{"compound": "amorphous form of In₂O₃", "system": "O atom (bonded to 3 In at 2.07 to 2.20 Å), pristine, quenched model 7", "method": "HSE06 on r²SCAN geometries", "remark": "such values missed their lab check; a learned potential made the glass", "quadrupole coupling C_Q of ¹⁷O [MHz]": 4.00}
{"compound": "the reaction CH3CHC* → CH2CHC* + H* on Rh(100)", "method": "rev-vdW-DF2", "remark": "this method missed its lab check", "activation barrier from the adsorbed reactant [eV]": 0.53}
{"compound": "Br loss from TaBr₅* to give TaBr₄* and Br* on the Si-terminated (101̄2) facet of TaSi₂ already carrying 6.5 I adatoms per nm²", "system": "surface cell area 1.53 nm²", "method": "RPBE//rev-vdW-DF2", "remark": "the surface itself rearranges; the layer rearranges into a higher form than its reference, and a lower one may exist; the search may have missed a lower arrangement of the layer; only an estimate, as no saddle converged", "energy of the transition state relative to the gas-phase reactant [eV]": 2.20}
{"compound": "Nb self-diffusion along the Σ5 (310)[001] symmetric tilt grain boundary in bcc Nb", "method": "r²SCAN", "remark": "this method missed its lab check", "activation energy including any defect formation (along [001]) [eV]": 0.15}
{"compound": "wurtzite GaN", "space_group": "P63mc", "system": "As on N's site next to interstitial Li, in its lowest form at each charge", "method": "DD-r²SCAN", "remark": "not checked against measurements", "relaxation volume (charge +1, Fermi level at the valence band top) [Å³]": 21.6, "relaxation volume (charge +1, Fermi level at the conduction band bottom) [Å³]": 27.6, "slope of the formation energy with tensile biaxial strain in the (001) plane (charge +1, Fermi level at the valence band top) [meV/%]": -444, "slope of the formation energy with tensile strain under uniaxial stress along [100] (charge +1, Fermi level at the valence band top, minimum over orientations) [meV/%]": -152, "slope of the formation energy with tensile strain under uniaxial stress along [100] (charge +1, Fermi level at the valence band top, maximum over orientations) [meV/%]": -144}
{"compound": "Al(CH₃)₂Cl* → Al(CH₃)₂* + Cl* on Al/Ir-terminated IrAl(110) with 2.9 preadsorbed PF₃ per nm²", "system": "surface cell area 1.02 nm²", "method": "harmonic transition-state theory on optB88-vdW//rev-vdW-DF2", "remark": "the same calculation in rev-vdW-DF2 missed its lab check on clean surfaces' barriers; no saddle was found on the path; may be too fast, as any rise to the separated fragments isn't counted", "log10 of the reaction probability per collision from the gas (300 °C, if the layer doesn't block it)": 0.0}
{"compound": "wz-BeO with a cation-site Mg concentration of 16.7%", "system": "zero stress, one Be₄₀Mg₈O₄₈ SQS supercell, coherent switching path through the planar layered-hexagonal structure", "method": "r²SCAN", "remark": "not checked against measurements", "switching barrier [meV per formula unit]": 238.5, "energy of the reversed state relative to the start, with the dopants left in place [meV per formula unit]": -0.1}
{"compound": "elementary step SiFI₃* → SiI₃* + F* at the Co/Si-terminated (110) surface of CoSi₂", "method": "r²SCAN+rVV10//rev-vdW-DF2", "remark": "the same calculation in rev-vdW-DF2 missed its lab check; the path may rise further; only an estimate, as no saddle converged; further bonds break past the saddle", "activation barrier from the adsorbed reactant [eV]": 0.01, "energy of the transition state relative to the gas-phase reactant [eV]": -1.14}
{"compound": "interstitial N₂ molecule in a-InGaO with In:Ga = 2:1", "system": "charge 0, as an N2 molecule, with N bonded to In at 2.45 Å, and N bonded to no metal", "method": "r²SCAN", "remark": "a learned potential made the glass", "N-N bond length [Å]": 1.094, "highest harmonic wavenumber of the defect's atoms, with the host held [cm-1]": 2383, "mean Bader charge of that N [e]": -0.05}
{"compound": "monoclinic zirconium(IV) oxide", "space_group": "P2₁/c", "system": "tantalum-vacancy pair (Ta_Zr–V_O), most stable geometry for each charge state", "method": "HSE06", "remark": "not checked against measurements", "change in formation energy at a hydrostatic volume change of -1.5% (charge -1, Fermi level at the valence band top) [meV]": -73, "change in formation energy at a hydrostatic volume change of +1.5% (charge -1, Fermi level at the valence band top) [meV]": 85, "change in formation energy at -2% biaxial strain in the (001) plane (charge -1, Fermi level at the valence band top) [meV]": 62, "change in formation energy at +2% biaxial strain in the (001) plane (charge -1, Fermi level at the valence band top) [meV]": -79, "change in formation energy at -1% strain under uniaxial stress along [100] (charge -1, Fermi level at the valence band top) [meV]": 13, "change in formation energy at +1% strain under uniaxial stress along [100] (charge -1, Fermi level at the valence band top) [meV]": -15}
{"compound": "gas-phase protolysis transition state [WBr₅···CH₃CH(CH₃)OH]‡ leading to W(CH₃CH(CH₃)O)Br₄ + HBr", "system": "doublet reaction channel", "method": "ωB97X-D3(BJ)", "H-Br distance (forming bond) [Å]": 1.57, "H-Br Mayer bond order (forming bond)": 0.68}
{"compound": "dissociation of adsorbed AlH(CH₃)₂ into adsorbed AlH(CH₃) and CH₃ on the Al/Ni-terminated NiAl(110) surface already bearing 5.3 CH₃ per nm²", "system": "surface cell area 0.94 nm²", "method": "RPBE//rev-vdW-DF2", "remark": "this method puts whole depositions too far uphill", "reaction energy (each species adsorbed separately) [eV]": 0.35}
{"compound": "4H-SiC", "space_group": "P63mc", "system": "Cd on Si's site, 4H polytype, charge -1, spin 1/2, on the hexagonal site of Si, about C1 symmetry, nucleus: C with 4 Si at 1.88 to 1.89 Å, 2.87 Å from the atom with the most spin", "method": "PBEsol on HSE06 geometries", "isotropic ¹³C hyperfine coupling a [MHz]": 9.39, "axial ¹³C hyperfine coupling b (A∥ = a + 2b) [MHz]": 8.58, "net spin on the atom (in its Voronoi cell) [electrons]": 0.076}
{"compound": "OH-terminated amorphous InGaZnO₄ (6.9 OH nm⁻²)", "system": "band of the Ga-O stretch of O bonded to Ga and Si (mixed with the Si-O stretch of O bonded to Ga and Si; one mode per cell) at the reacting site before the step O-H* + O-SiH3* → (O)2SiH2* + H2 (earlier: SiH3(NiPr2) binds at O-H and loses NiPr2 as HNiPr2), cell area 1.2 nm²", "method": "PBEsol", "remark": "not checked against measurements; one small patch, and a learned potential made the glass; rough, from few k-points", "infrared intensity (per cell, summed over both in-plane directions) [km/mol]": 17}
{"compound": "splitting of surface-bound CH₃CH₂OH into surface-bound CH₃CH₂O and H on the iridium (111) surface already carrying 1.9 ethylcyclopentadienyl ligands per square nanometer", "system": "surface cell area 1.61 nm²", "method": "harmonic transition-state theory on r²SCAN+rVV10//rev-vdW-DF2", "remark": "the same calculation in rev-vdW-DF2 missed its lab check on clean surfaces' barriers", "log10 of the forward rate constant in s⁻¹ (200 °C)": 6.1, "log10 of the forward rate constant in s⁻¹ (300 °C)": 7.0, "log10 of the forward rate constant in s⁻¹ (400 °C)": 7.7, "log10 of the backward rate constant in s⁻¹ (300 °C, per site at unit coverages)": 8.0}
{"compound": "second intermediate (Int2) in aqueous F⁻ cleavage of the Si-Si bond in the Si(SiH₃)F₂-SiH₃ silicon cluster model", "system": "6 further explicit waters, etchant at 1 mol/L, associative path; at this point: with the bond broken and a new group on the center", "method": "ωB97M-V/SMD//B3LYP-D4", "intrinsic atomic orbital charge on the central Si [e]": 1.64, "intrinsic atomic orbital charge on the leaving Si [e]": -0.26, "Si-O Wiberg bond order (new bond)": 0.59}
{"compound": "gas-phase ion-pair formation e⁻ + Hf(NMe2)2(OH)2 → Hf(NMe2)(OH)2⁻ + NMe2⁺ (rearranged) + e⁻", "method": "B2GP-PLYP-D3(BJ)//ωB97X-D3(BJ)", "remark": "not checked against measurements", "thermochemical threshold energy at 0 K [eV]": 9.39}
{"compound": "a-In–Ga–Zn–O with cation ratio In:Ga:Zn = 3:1:2", "system": "O atom (bonded to 1 In and 2 Ga; 3.57 Å from the defect) at an O vacancy holding two H (charge +2; as one H on metal and a hydroxyl; the missing O was bonded to 1 In and 2 Zn; nearest metals Zn at 1.9 Å, Zn at 2.0 Å, In at 2.1 Å, In at 3.3 Å and Ga at 3.4 Å)", "method": "r²SCAN", "remark": "not checked against measurements; a learned potential made the glass; without the cell's charged background, about 0.2 eV higher per unit of positive charge; with the core hole its sign may differ", "initial-state O 1s binding-energy shift (relative to its element's mean in the defect-free film) [eV]": 0.17, "initial-state O 1s binding-energy shift (relative to the same atom without the defect) [eV]": 0.01}
{"compound": "AlH2F adsorbed on Al/Ru-terminated RuAl(110)", "method": "rev-vdW-DF2", "shortest bond from adsorbate Al to surface Ru [Å]": 2.43, "shortest bond from adsorbate Al to surface Al [Å]": 2.90, "shortest bond from adsorbate H to surface Ru [Å]": 1.67, "Al-F bond length within the adsorbate [Å]": 1.66, "longest Al-H bond length within the adsorbate [Å]": 2.00}
{"compound": "oxygen vacancy near the HfSiO₄/Si(001) interface", "system": "in amorphous HfSiO₄, 4.0 Å from interface 1 (HfSiO₄ on the top Si(001) surface), site bonded to 2 Hf and 1 Si", "method": "HISS", "remark": "one site in one model; shallow levels aren't counted; includes a wider rearrangement of the stack; a nearby site is lower; a lower state of another sort isn't counted; the defect moves or rebonds away from this site; a lower structure may be missing", "stable charge with the Fermi level at the VBM of Si [e]": 2, "stable charge with the Fermi level at the CBM of Si [e]": 0.00}
{"compound": "the aqueous cleavage of the In-O bond of In(OH)2(H2O)-OZn(OH)(H2O)2 (a cluster model of an oxide of In, Ga, Zn or Sn, such as IGZO or ITO) by F⁻", "system": "3 further explicit waters, etchant at 1 mol/L, a path on which the metal first binds the new group", "method": "r²SCAN-D4/SMD//B3LYP-D4", "remark": "this method missed its lab check; includes the metal's uptake of water; the metal may hold too few waters; forms with a further bridge, which can be much lower, were left out", "Gibbs energy of the first transition state relative to the separated reactants (In-F forms, 25 °C) [kJ/mol]": 5.2, "Gibbs energy of the first intermediate relative to the separated reactants (with the bond whole and a new group other than water on the metal, 25 °C) [kJ/mol]": -26.1, "Gibbs energy of the second transition state relative to the separated reactants (2 H transfers, 25 °C) [kJ/mol]": -4.8, "Gibbs energy of the second intermediate relative to the separated reactants (with the bond whole and a new group other than water on the metal, 25 °C) [kJ/mol]": -1.5, "Gibbs energy of the third transition state relative to the separated reactants (In-O breaks, 25 °C) [kJ/mol]": 6.3}
{"compound": "net deposition reaction 5 Mo(CO)₆(gas) + 3/2 Si₂H₆(gas) = Mo₅Si₃(solid) + 30 CO(gas) + 9/2 H₂(gas)", "method": "ωB97M-V with measured sublimation enthalpies and rev-vdW-DF2's formation energy of the solid", "remark": "this method missed its lab check", "reaction enthalpy at 298 K [eV]": 6.98}
{"compound": "t-phase (P42/nmc) ZrO₂ with La and Sc dopants on 6.25% and 6.25% of the cation sites and compensating vacancies on 3.12% of the O sublattice", "system": "unstressed, disorder represented by a single Zr₂₈La₂Sc₂O₆₂ quasirandom cell", "method": "r²SCAN+rVV10", "remark": "the tetragonal cell is distorted, and is tetragonal only on average; the cell is held, and may deform if free", "effective polar phonon frequency [cm-1]": 172}
{"compound": "reaction TaCp2(NH)* + H* → TaCp(NH)* + CpH* on N-terminated ε-TaN(10-11)", "method": "RPBE//rev-vdW-DF2", "remark": "the barrier may be far too high, as the path may not begin at the reactant's lowest pose; the path's real top is probably higher; only an estimate, as no saddle converged", "activation barrier from the separately adsorbed reactants [eV]": 1.51}
{"compound": "clean Al(111)", "system": "ordered monolayer of the carboxylic acid C7H5F9O2 (R-COOH → RCOO* + ½ H2, R = 1H,1H,2H,2H-perfluorohexyl)", "method": "rev-vdW-DF2", "remark": "not checked against measurements; a thicker slab binds a little more weakly; a small difference, which magnifies errors", "reaction energy per added molecule (on going from 2.42 to 2.90 per nm², negative if favourable) [eV]": -2.2, "reaction energy per added molecule (on going from 2.90 to 3.63 per nm², negative if favourable) [eV]": -2.4}
{"compound": "substrate-free HfO₂ film with a thickness of 6 cation layers, cut parallel to the (100) plane of the polar Pca21 crystal", "system": "top and bottom surfaces each with 2 NH replacing oxygen per 25 Å² cell, polar direction c", "method": "r²SCAN+rVV10", "remark": "not checked against measurements; the bare film is only metastable", "energy change from the bare film (per O replaced by NH, taking up NH3 and giving off H2O, negative if favorable) [eV]": 1.066}
{"compound": "the reaction CH2CH2NCH2* → C2H4* + CH2N* on Al-terminated Ni2Al3(10-11)", "method": "rev-vdW-DF2", "remark": "not checked against measurements", "reaction energy (each species adsorbed separately) [eV]": -0.80}
{"compound": "clean (11̄02)-oriented α-Al₂O₃ surface", "system": "O atom (in C2H3O2; bonded to C, and to Al of the surface; accepting an H bond from O; one of 2 alike) of reacted acetic acid (split into C2H3O2 (on Al) and H (on O)), at a coverage of 0.82/nm²", "method": "r²SCAN ΔSCF on r²SCAN+rVV10 geometries", "remark": "other products may be lower", "core-level O 1s binding energy (from the vacuum level of the adsorbate-free surface, calibrated to one measured line) [eV]": 537.76, "core-level O 1s binding-energy shift (relative to the substrate's own line) [eV]": 1.74, "initial-state part of the O 1s shift (relative to the substrate's own line) [eV]": 1.18, "final-state (screening) part of the O 1s shift (relative to the substrate's own line) [eV]": 0.56}
{"compound": "V_Ga near the interface of SiO₂ on polar GaN surfaces", "system": "GaN side of interface 2, the N-face (0001̄) of GaN facing SiO₂, 3.9 Å in, 4 N neighbours", "method": "r²SCAN", "remark": "one site in one model; the defect moves or rebonds away from this site; the same calculation in HSE06 missed its lab check", "effective correlation energy U (charge 0) [eV]": 0.80}
{"compound": "a-In–Ga–Zn–O with cation ratio In:Ga:Zn = 5:1:6", "system": "O atom (bonded to 2 In and 2 Zn; 3.49 Å from the defect) at interstitial H (charge +1; as a hydroxyl; nearest metals In at 2.6 Å, In at 2.6 Å, Zn at 2.7 Å, Zn at 2.7 Å and In at 3.0 Å)", "method": "LAK on r²SCAN geometries", "remark": "such values missed their lab check; a learned potential made the glass", "quadrupole coupling C_Q of ¹⁷O [MHz]": -2.71}
{"compound": "reaction MoCp2Cl2* → Mo(cyclo[CCHCHCHCH])CpCl2* + H* on Mo(110) precovered with 14.3 Al per nm²", "system": "surface cell area 1.75 nm²", "method": "harmonic transition-state theory on optB88-vdW//rev-vdW-DF2", "remark": "the same calculation in rev-vdW-DF2 missed its lab check on clean surfaces' barriers; may be too fast, as any rise to the separated fragments isn't counted", "log10 of the forward rate constant in s⁻¹ (200 °C)": 7.3, "log10 of the forward rate constant in s⁻¹ (300 °C)": 8.1, "log10 of the forward rate constant in s⁻¹ (400 °C)": 8.7, "log10 of the reaction probability per collision from the gas (300 °C)": 0.0}
{"compound": "Ge cluster model Ge(OH)F₂-GeH₃ undergoing Ge-Ge oxidation by HO₂⁻ in water", "system": "stepwise oxidative pathway, 1 M etchant, 3 added explicit waters", "method": "ωB97M-V/SMD//B3LYP-D4", "remark": "this method missed its lab check; B3LYP-D4 and ωB97M-V disagree, so the saddle may be misplaced; probably too high, as this functional overestimates saddles with a long O-O bond; ωB97M-V's barriers for Ge and SiGe are far above those from measured etch rates", "Gibbs energy barrier at 25 °C (largest rise from the reactants or any minimum reached first, even off the path) [kJ/mol]": 89.1, "log10 of the Eyring rate per bond in s⁻¹ (25 °C, 1 mol/L of etchant)": -2.8, "log10 of the second-order Eyring rate constant per bond in L mol⁻¹ s⁻¹ (25 °C, dilute limit)": 4.6}